crystal & symmetry & system & theory & remark & highest zone-center phonon [cm-1] \\
\hline
AlCu$_{3}$ & No. 123 & - & EAM (force field) & without LO-TO splitting & 308 \\
GeSi$_{5}$ & No. 44 & [001] axis strained uniaxially by +2% & Tersoff (force field) & without LO-TO splitting & 527 \\